DFT results

crystal & space group & functional & ΔEf [eV/atom] \\
\hline
rhombohedral Pd2K2Sb & R-3m & r²SCAN & -0.39 \\
monoclinic Ge23SiO48 & C2 & r2SCANh & -1.83 \\
orthorhombic La3AsO6 & Cmc2_1 & r²SCAN & -3.13 \\
ScCuPb & P63mc & r²SCAN & -0.39 \\
PbZr4S8 & R-3m & r2SCAN+rVV10 & -1.63 \\
orthorhombic PbZr4C2 & Cmcm & r²SCAN & -0.70 \\
Ca3HgFe12Ti16O48 & R3 & r2SCAN+U & -2.69 \\
MgCd3(CO3)4 & R-3 & r²SCAN & -1.69 \\
hexagonal Bi3In3Zr10 & P-62m & r²SCAN & -0.43 \\
hexagonal MgRbF3 & P6_3/mmc & r²SCAN & -3.56 \\
BaLaGa3O7 & Cmm2 & HSE & -2.54 \\
cubic NbTmBa2O6 & Fm-3m & r2SCAN+rVV10 & -3.52 \\